DFT results

AlB2-type MgB2 (space group P6/mmm), Bi_Mg, x_Bi = 6.25%
functional: HSEsol
DOS within ~0.4 eV of EF: 0.168 states/eV per atom

Cu4Ag (space group C2/m)
functional: r²SCAN+rVV10
DOS within ~0.4 eV of EF: 0.269 states/eV per atom

MnO (space group P-62m)
functional: r²SCAN+rVV10
DOS within ~0.4 eV of EF: 0.374 states/eV per atom
maximum spin magnetic moment on a single atom: 4.293 Bohr magnetons
lab value: MnO (Fm-3m): ordered moment 5 μB (for Mn, neutron diffraction)

Ni9Fe2Ta (space group P4/mmm), neutral Ta_Fe, 48 atoms per supercell
functional: DFT (r2SCAN)
DOS within ~0.4 eV of EF: 0.518 states/eV per atom
spin polarisation near the Fermi level: -50.56 %
total spin magnetic moment of the cell: 35.26 Bohr magnetons
maximum spin magnetic moment on a single atom: 3.358 Bohr magnetons

K2RuBr6 (space group Fm-3m)
functional: DFT (PBEsol)
DOS within ~0.4 eV of EF: 0.473 states/eV per atom
spin polarisation near the Fermi level: -68.55 %
maximum spin magnetic moment on a single atom: 1.323 Bohr magnetons

Al3PtCa2 (space group R-3m)
functional: r²SCAN+SOC
DOS within ~0.4 eV of EF: 0.413 states/eV per atom

Cu3Rh3Ir (space group P63/m)
functional: DFT (PBEsol)
DOS within ~0.4 eV of EF: 1.028 states/eV per atom

Al12W (space group Im-3)
functional: r²SCAN-L
DOS within ~0.4 eV of EF: 0.333 states/eV per atom

RuV5Si2 (space group P-4m2), neutral Vac_Ru, 32 atoms per supercell
functional: hybrid DFT (HSE06)
DOS within ~0.4 eV of EF: 0.463 states/eV per atom

MoTiGe4 (space group C2/m)
functional: hybrid DFT (HSE06)
DOS within ~0.4 eV of EF: 0.282 states/eV per atom

In3Pt2 (space group P-3m1), Sb_In (6-fold site), substitution level 1/18
functional: hybrid DFT (HSE06)
DOS within ~0.4 eV of EF: 0.213 states/eV per atom

NiPS (space group Pca21), neutral S_P, 24 atoms per supercell
functional: DFT (PBEsol)
DOS within ~0.4 eV of EF: 0.571 states/eV per atom

Sn3Ga4Co6Ge (space group C2)
functional: DFT (PBEsol)
remark: doubtful: it relaxed to a cell whose proportions differ from the given one's by over 8%
DOS within ~0.4 eV of EF: 0.600 states/eV per atom
spin polarisation near the Fermi level: -3.30 %
maximum spin magnetic moment on a single atom: 0.419 Bohr magnetons
Co3Ga2Ge2–Co3Ga2Sn2 mixing energy (Immm endmembers as reference): 10.53 meV atom⁻¹

Ta3B4 (space group Immm)
functional: mBEEF
DOS within ~0.4 eV of EF: 0.267 states/eV per atom

In3Pd7 (space group C2/m), neutral V_Pd (site 2 of 4), 30 atoms per supercell
functional: DFT (PBEsol)
remark: doubtful: it relaxed to a cell whose proportions differ from the given one's by over 8%
DOS within ~0.4 eV of EF: 0.361 states/eV per atom

Pd7Pt5 (space group Cm)
functional: DFT (r2SCAN)
DOS within ~0.4 eV of EF: 1.563 states/eV per atom

MoNbSe4 (space group R3m), neutral Nb_Mo, 24 atoms per supercell
functional: v2-sregTM
DOS within ~0.4 eV of EF: 0.559 states/eV per atom

Ni6In2C (space group P4/mmm)
functional: DFT (r2SCAN)
DOS within ~0.4 eV of EF: 0.619 states/eV per atom

Mo2TiSiC4 (space group P3m1)
functional: DFT (r2SCAN)
DOS within ~0.4 eV of EF: 0.273 states/eV per atom

Sc3Pd2In4 (space group P3)
functional: rMS-RPBEl
DOS within ~0.4 eV of EF: 0.397 states/eV per atom

PdNi2Sn4 (space group P-1)
functional: DFT (PBEsol)
DOS within ~0.4 eV of EF: 0.404 states/eV per atom

Al4Rh3Ru (space group Pmmm), neutral V_Ru, 32 atoms per supercell
functional: rev-vdW-DF2
DOS within ~0.4 eV of EF: 0.257 states/eV per atom

Ni3Mg2B (space group R-3m), neutral V_Mg, 24 atoms per supercell
functional: hybrid DFT (HSE06)
DOS within ~0.4 eV of EF: 0.324 states/eV per atom

Al4Cu3Ti7 (space group P4mm), Nb_Ti (site 3 of 7), x_Nb = 14.3%
functional: DFT (r2SCAN)
DOS within ~0.4 eV of EF: 0.842 states/eV per atom